{"formula": "Ga2AlN2P", "sg": "P3m1, #156", "xc": "TM", "remark": "doubtful: the cell isn't fully relaxed", "density of states within about 0.2 eV of the Fermi energy [states/eV per atom]": 0.100}
{"formula": "AgAlPbTe4", "sg": "I-4, #82", "xc": "MS2", "remark": "doubtful: so small a gap may close between the k-points", "calculated energy band gap [eV]": 0.0}
{"formula": "Ni3Nb2S8", "sg": "P-3m1", "xc": "r2SCAN+D3(BJ)", "remark": "not the ground state", "theoretical density [g/cm3]": 3.972, "average nearest-neighbour interatomic distance [angstrom]": 2.315, "a [angstrom]": 7.155, "length of lattice vector c [angstrom]": 5.831, "average Ni-site bond length (4 nearest neighbors) [angstrom]": 2.443}
{"formula": "SrIn4As2", "sg": "C2/m, #12", "xc": "PET-OMat-S (machine-learned potential)", "frequency of the lowest Γ-point optical mode (negative values denote imaginary frequencies) [cm-1]": 29.43}
{"formula": "B8 AlP", "case": "under biaxial strain of -1.5% in the (11-20) plane", "xc": "r2SCAN", "density of states within about 0.2 eV of the Fermi energy [states/eV per atom]": 0.107, "elastic strain energy [meV per atom]": 5.384, "average in-plane normal stress (+ tensile, − compressive) [GPa]": -3.621}
{"formula": "FeCo3Zn3O8", "sg": "C2/m, #12", "xc": "PBE+U", "largest atomic spin magnetic moment [μ_B]": 4.230}
{"formula": "ordered Sn0.5Ge0.5O2", "sg": "I-4, #82", "xc": "CAM-B3LYP", "calculated lowest direct band-gap energy E_dir [eV]": 7.934, "optical transition energy (median) [eV]": 14.84}
{"formula": "C2I4O2Pt2", "sg": "C2/c", "case": "-0.75% biaxial strain in the (001) plane", "xc": "r2SCAN", "remark": "doubtful", "hole eff. mass (directional harmonic avg.) [m_0]": 2.007}
{"formula": "LiTaF6", "sg": "P4_2/mcm, #132", "xc": "PBEsol", "remark": "doubtful", "length of lattice vector c [angstrom]": 8.870, "average Li-site bond length (4 nearest neighbors) [angstrom]": 2.132}
{"formula": "InSnBi", "sg": "Pnma, #62", "xc": "HSE06", "remark": "doubtful: it includes the strain energy of another functional's geometry", "formation energy per atom [eV/atom]": 0.1}
{"formula": "Cs2MnCl5Br", "sg": "I4mm, #107", "case": "magnetic configuration: parallel", "xc": "HSE06", "total magnetic moment per atom [μ_B/atom]": 0.3}
{"formula": "ZrTi3Co2Pb2", "sg": "Pm", "xc": "MS-B86bl", "V/N [Å³ per atom]": 18}